Task: estimate the r2SCAN result for an In atom (bonded to 6 O; 3.47 Å from the defect) at interstitial H (charge -1; as H on metal; nearest metals Ga at 1.7 Å, Zn at 1.8 Å, Ga at 3.1 Å, In at 3.4 Å and In at 3.5 Å) in low-density a-InGaZnO4 model with ρ = 4.75 g·cm⁻³ (remark: such values missed their lab check, which had only other elements; a learned potential made the glass; usually not the lowest form at this charge).
Answer: ¹¹⁵In quadrupole coupling C_Q (eQV_zz/h) -215 MHz and quadrupolar asymmetry 0.45